DFT results

TASK gives oxygen-vacancy–nitrogen complex near the amorphous SiO2/amorphous InGaZnO4 interface (model no. 2) (in the amorphous InGaZnO4, 0.5 Å away from interface 1) (remark: one site in one model; shallow levels aren't counted; a charge that is stable in HSE06 wasn't tried in r2SCAN) a stable charge with the Fermi level at the VBM of amorphous InGaZnO4 of 0.00 e and a stable charge with the Fermi level at the CBM of amorphous InGaZnO4 of -1 e.